Simulation summary

monoclinic Ga5AlSb6 (Pm, no. 6), point defect Ga_Sb⁰ (site 3 of 6), 24-atom cell, from the pure elements by PBEsol → formation energy 1.25 eV
ZrCu9In2 (R-3m), neutral In vacancy, 36-atom cell, from the pure elements by r2SCAN → formation energy 1.53 eV
tetragonal Sr2ScO3Cl (P4/nmm, no. 129), point defect Cu_i⁰, 28-atom cell, from the pure elements by PET-OMat-S (machine-learned potential) → formation energy 3.31 eV
Y8BTe4S3 (R-3m), neutral Te vacancy (site 1 of 2), 32-atom cell, from the pure elements by HSE06 (remark: doubtful: it includes the strain energy of another functional's geometry) → formation energy 3.89 eV